Computed values

RbKBeSiSe₄ (space group F222); r2SCAN+rVV10; density 3.59 g/cm³; energy above competing phases 3 meV/atom; cohesive energy 3.75 eV/atom
Pt₄AlTe₄Br₃ (space group P3̄m1); r2SCAN+rVV10; density 7.04 g/cm³; energy above competing phases 181 meV/atom; cohesive energy 4.04 eV/atom; states at Fermi level 0.35 per eV per atom
Cu₁₅O₁₆ (space group P1̄); r2SCAN+U+rVV10; density 6.18 g/cm³; energy above competing phases 40 meV/atom; states at Fermi level 0.07 per eV per atom
Sc₄Fe₃Co (space group P4/nmm); r²SCAN; density 5.00 g/cm³; energy above competing phases 192 meV/atom; cohesive energy 4.35 eV/atom; states at Fermi level 0.44 per eV per atom
TaIr4Ge (space group I4/mmm); r²SCAN; density 19.31 g/cm³; energy above competing phases 162 meV/atom; cohesive energy 7.17 eV/atom; states at Fermi level 0.33 per eV per atom
Ta3Ga2N2 (space group P-6m2); r²SCAN; density 12.42 g/cm³; energy above competing phases 116 meV/atom; cohesive energy 6.36 eV/atom; states at Fermi level 0.28 per eV per atom
Ba2ZrTiS6 (space group P21/c); r2SCAN+rVV10; density 4.29 g/cm³; cohesive energy 5.41 eV/atom
KNb₆Ga₂Sn₂Sb₄ (space group P6/mmm); r2SCAN+rVV10; density 6.31 g/cm³; energy above competing phases 224 meV/atom; cohesive energy 4.55 eV/atom; states at Fermi level 0.77 per eV per atom
Lu₆FeV₅O₂₄ (space group I4̄m2); r2SCAN+U; density 6.32 g/cm³; energy above competing phases 38 meV/atom
CsPd₂Ti₄Te₈ (space group R3̄m); r2SCAN+rVV10; density 6.16 g/cm³; energy above competing phases 57 meV/atom; cohesive energy 4.08 eV/atom; states at Fermi level 0.28 per eV per atom
K₂MgAu₉ (space group Pmm2); r²SCAN; density 12.09 g/cm³; energy above competing phases 31 meV/atom; cohesive energy 3.15 eV/atom; states at Fermi level 0.26 per eV per atom
AgGa₁₁O₁₇ (space group Cmcm); r²SCAN; density 5.55 g/cm³; energy above competing phases 45 meV/atom; cohesive energy 4.79 eV/atom
K₄Li₂MgSiAs₄ (space group I4̄2m); r2SCAN+rVV10; density 2.99 g/cm³; cohesive energy 2.84 eV/atom
LuZrCo2Si2 (space group P21/m); GGA-PBEsol; density 8.24 g/cm³; energy above competing phases 11 meV/atom; states at Fermi level 0.49 per eV per atom
Hf₂Ni₂SnGe (space group P4̄m2); r2SCAN+rVV10; density 10.58 g/cm³; energy above competing phases 28 meV/atom; cohesive energy 5.85 eV/atom
NaCo3O6 (space group Cmcm); r²SCAN; density 4.36 g/cm³; energy above competing phases 12 meV/atom; cohesive energy 4.58 eV/atom; states at Fermi level 0.07 per eV per atom
Ba₂LuHfHO₅ (space group Pma2); r²SCAN; density 7.75 g/cm³; energy above competing phases 15 meV/atom; cohesive energy 6.28 eV/atom
CsSc₃Ru₂Sn (space group I4/mmm); r²SCAN; density 5.56 g/cm³; energy above competing phases 69 meV/atom; cohesive energy 4.58 eV/atom; states at Fermi level 0.58 per eV per atom
Zr₂Ge₂SbTe (space group Pmma); r²SCAN; density 7.44 g/cm³; energy above competing phases 15 meV/atom; cohesive energy 4.75 eV/atom; states at Fermi level 0.29 per eV per atom
NaMgAlH₆ (space group P3̄1c); r²SCAN; density 1.36 g/cm³; energy above competing phases 0 meV/atom; cohesive energy 2.49 eV/atom
Fe₃Te₄ (space group C2/c); r²SCAN; density 6.82 g/cm³; energy above competing phases 88 meV/atom; cohesive energy 3.32 eV/atom; states at Fermi level 0.42 per eV per atom
alpha-silver gallium oxide (space group R3̄m); r2SCAN+rVV10; density 7.35 g/cm³; energy above competing phases -67 meV/atom; cohesive energy 4.44 eV/atom
Sr₄GeO₆ (space group R3̄c); r²SCAN; density 5.39 g/cm³; energy above competing phases 91 meV/atom; cohesive energy 5.29 eV/atom
Rh2(SO4)3 (space group R-3); r²SCAN; density 3.88 g/cm³; energy above competing phases -114 meV/atom; cohesive energy 4.36 eV/atom [measured: density 3.94 g/cm³]